Si(110) with H termination away from the reaction site, reaction SiHCl3(g) → SiCl3* + H* (dissociative adsorption) at two top atoms that surface each other across a trough (bare Si and bare Si), lateral cell area of 1.25 nm² by rev-vdW-DF2//r2SCAN+rVV10 (remark: not checked against measurements) → binding energy before reaction (negative if bound) -0.31 eV, energy change on going from the separated reactants to the product -2.33 eV
α-cristobalite SiO2(101) with 4.9 NH2 per nm², reaction N-H* + AlCl3 → N-AlCl2* + HCl (first ligand exchange), 1.63 nm² cell by ωB97M-V//r2SCAN+rVV10 with a CCSD(T) cluster correction (remark: not checked against measurements; the surface is metastable, as it has a lower form) → binding energy before reaction (negative if bound) -2.30 eV, overall reaction energy, from separated reactants to separated products -0.93 eV, reaction energy from separated reactants to adsorbed products, before desorption -1.31 eV, energy needed to release the adsorbed product into the gas phase 0.37 eV